Simulation summary

Crystal, Symmetry, System, Theory, Remark, Result, experiment
ZnMgO2, R3m, at 8 GPa, GW (G0W0 from PBE), -, calculated energy band gap 3.65 eV, Mg0.5Zn0.5O (alloy): band gap 4.5 eV (film)
SiO2, P6222, -, DFT (PBE), -, energy difference ΔE with respect to the C2/c phase 8.50 meV per atom, -
AlTlO2, Fd-3m, -, WC, -, calculated energy band gap 2.12 eV, -
Pb8SeTe7, C2/m, +1.6% uniaxial strain along [010], GFN1-xTB (tight binding), -, volume 29.6 Å³ per atom, -
GaNi2PO6, Cmcm, -, PBE+U, -, volume 12.4 Å³ per atom, -
PbCu2O2, C2/c, -, revPBE, -, E_f -0.60 eV atom⁻¹, -
CrFeBr6, -, "sheet, -0.8% biaxial strain in its plane", DFT (PBE), not the ground state, largest on-site spin moment 3.796 μ_B; strain energy per atom 0.579 meV per atom; average in-plane stress (tensile positive) -0.267 N/m, -
PdCoRu2, P4/mmm, -, DFT-LDA, doubtful: it includes the strain energy of another functional's geometry, E_f 0.23 eV atom⁻¹, -